DFT results

restructured bare (001) surface of monoclinic ZrO2 following uptake of 16.8 HF per nm², 1.07 nm^2 surface supercell / r2SCAN+rVV10 (remark: a rebuilt layer, which a real surface needn't reach; from a provisional projection) / average per-bond F–Zr ICOHP of introduced fluorine (coordinated by 2 Zr, at least one exceeding its height by more than 0.6 Å) -3.26 eV / average ICOBI(F–Zr) (added F bound to 2 Zr, one or more of which sit over 0.6 Å above it) 0.36